Calculated properties

A neutral N vacancy defect (site 6 of 7) in TiZr4Hf2N7 [Cm, monoclinic] (42-site supercell, all Δμ = 0 relative to the elemental phases) was studied in BEEF-vdW (remark: doubtful: it includes the strain energy of another functional's geometry), where its formation energy equals 3.2 eV.